DFT results

At the DFT (PBEsol) level, Co4NbTi2Ge4 (Immm) (-0.75% isotropic strain within the (010) plane) shows a density of states within about 0.4 eV of the Fermi energy of 0.737 states/eV per atom, a total energy per atom referenced to zero strain of 1.670 meV atom⁻¹ and a half-trace of the in-plane stress tensor (compression negative) of -2.696 GPa.
According to PET-MAD-S 1.6 (machine-learned potential), cubic perovskite cesium magnesium fluoride (initial symmetry I4/mcm) has a formation energy per atom of -3.48 eV/atom.